r²SCAN+rVV10 with HSE06 band edges predicts that Pd(111) deposited on rhombohedral InSe(0001) (remark: this method failed a lab check: a barrier's change between two metals on one substrate) has a Schottky barrier height for electrons of 0.195 eV and a Schottky barrier height for holes of 0.929 eV.
r²SCAN+rVV10 with HSE06 band edges gives NbB(111) deposited on LiTaO3(11-20) (remark: this method failed a lab check: a barrier's change between two metals on one substrate) a Schottky barrier height for electrons of 1.46 eV and a Schottky barrier height for holes of 3.79 eV.